Ga₃Al₃NAs₅ in Pmm2, orthorhombic ((001) in-plane biaxial strain of +1.6%) was studied in optB88-vdW, where its harmonic average of the effective mass of holes over crystal directions equals 0.470 mₑ.

Within PBEsol+D3, Ge₂SnSiO₈ in Immm, orthorhombic is found to have a harmonic average of the effective mass of holes over crystal directions of 1.338 mₑ.